DFT results

Task: estimate the DFT (PBEsol) result for Ba₂PbO₂S₂ (space group P2₁/m).
Answer: E_form -1.6 eV/atom

Q: What does WC give for PbLiSeF (space group P4/nmm)?
A: The E_form is -1.4 eV/atom.

Q: What does DFT (PBEsol) give for Tl₂NaSmCl₆ (space group Fm3̄m)?
A: The E_form is -1.6 eV/atom.

Task: estimate the HSE06 hybrid DFT result for IrNiCu₂ (space group C2/m).
Answer: E_form 0.1 eV/atom

Task: estimate the OFR2 result for Rb2BaPtO4 (space group I-4m2) (remark: doubtful: a missing or small moment may come from starting with too little spin, or none).
Answer: E_form -1.5 eV/atom

Q: What does r2SCAN meta-GGA give for ZnSc2CSn (space group P4/mmm)?
A: The E_form is -0.6 eV/atom.

Task: estimate the DFT (PBEsol) result for Ti₂IrSi₂ (space group P4/mbm).
Answer: E_form -1.0 eV/atom

Q: What does r2SCAN meta-GGA give for Cu₆MgGe (space group Amm2)?
A: The E_form is 0.0 eV/atom.

Q: What does MACE-MPA-0 (machine-learned potential) give for Sc₄Au₃Zn (space group P4/mmm)?
A: The E_form is -0.7 eV/atom.

Task: estimate the DFT (PBEsol) result for PbMg₅Se₄Te₂ (space group P3m1).
Answer: E_form -0.9 eV/atom

Q: What does PET-OMat-S (machine-learned potential) give for Hf₆MnAs₂ (space group P6̄2m)?
A: The E_form is -0.6 eV/atom.

Q: What does DFT (PBEsol) give for NbSn₂ (space group P6₄22)?
A: The E_form is -0.2 eV/atom.